Calculated properties

Task: estimate the PBEsol result for AsNbSr2Te6 (P-3m1) (on the lattice of Sr2SbNbTe6).
Answer: mean distance to the nearest neighbour 2.974 Å and mean distance from the As site to its 6 nearest neighbours 2.858 Å

Task: estimate the PBEsol result for PdPtNi2 (P2/m) (on the lattice of CoPtNi2).
Answer: mean distance to the nearest neighbour 2.542 Å and mean distance from the Pd site to its 12 nearest neighbours 2.553 Å

Q: What does PBEsol give for delta-tungsten mononitride (P-6m2) (+1% uniaxial strain along [1-100], other dimensions held)?
A: The mean distance to the nearest neighbour is 2.189 Å, the shortest distance from W to its first shell of neighbours is 2.189 Å and the longest distance from W to its first shell of neighbours is 2.195 Å.

Q: What does PBEsol give for BePt2Si (Fm-3m) (on the lattice of Pt2BeGa)?
A: The mean distance to the nearest neighbour is 2.573 Å and the mean distance from the Si site to its 8 nearest neighbours is 2.573 Å.

Task: estimate the PBE result for L10 iron platinum (P4/mmm) (+1.6% biaxial strain in the (001) plane, other dimensions held).
Answer: mean distance to the nearest neighbour 2.717 Å, shortest distance from Fe to its first shell of neighbours 2.717 Å and longest distance from Fe to its first shell of neighbours 2.767 Å

Q: What does PBE give for Mn2FeCo (P4mm) (+1.5% biaxial strain in the (110) plane, other dimensions held)?
A: The mean distance to the nearest neighbour is 2.453 Å, the shortest distance from Mn to its first shell of neighbours is 2.463 Å and the longest distance from Mn to its first shell of neighbours is 2.529 Å.

Task: estimate the PBEsol result for CdS2SeZn2 (Imm2) (on the lattice of MgZn2S2Se).
Answer: mean distance to the nearest neighbour 2.353 Å and mean distance from the Cd site to its 4 nearest neighbours 2.544 Å

Task: estimate the PBEsol result for a sheet of CoPS3.
Answer: mean distance to the nearest neighbour 2.154 Å, height between the outermost atoms 2.693 Å, lattice constant a 5.741 Å and mean distance from the Co site to its 6 nearest neighbours 2.266 Å